Simulation summary

AlB2-type yttrium diboride [P6/mmm], fluorine atom occupying a boron lattice site (F_B), substituted fraction x = 1/36 by DFT (PBEsol) → mean density of states in a window of roughly ±0.4 eV centred on E_F 0.330 states/eV per atom